At the r2SCAN level, Ge2Sn3C3 in Pm (+1.5% uniaxial strain along [100], other dimensions held) shows a mean density of states in a window of roughly ±0.2 eV centred on E_F of 0.048 states/eV per atom, a total energy per atom referenced to zero strain of 1.999 meV atom⁻¹ and a uniaxial stress (tension positive) of 2.500 GPa.